At the PBEsol on HSE06 geometries level, a complex of a S dopant on a C site and a vanadium dopant on a Si site in 4H-SiC (P63mc) (4H polytype, charge +1, spin 1, on the quasi-cubic site of C and the quasi-cubic site of Si, about C3v symmetry, nucleus: V with 4 C at 1.98 to 2.48 Å and 1 S at 2.31 Å, part of the defect and with the most spin) (remark: transition-metal guests' couplings missed their lab check; the orbital term is left out, and may be large) shows an A_iso(⁵¹V) of -83.3 MHz and a dipolar ⁵¹V hyperfine coupling T (A∥ = a_iso + 2T) of 34.2 MHz.